[the study of adsorption in the RPA (on RPBE's orbitals and structures)] ErNiSi3 (Cmmm), (010) surface: energy of H on one atom less that at its best other site, in the RPA = -0.26 eV
[the study of adsorption in the RPA (on RPBE's orbitals and structures)] AgPt5As (P4/mmm, No. 123), (001) facet: energy of H on one atom less that at its best other site, in the RPA = 0.15 eV
[the study of adsorption in the RPA (on RPBE's orbitals and structures)] Pd5HfGe (P4/mmm, No. 123), (001) facet: energy of H on one atom less that at its best other site, in the RPA = 0.30 eV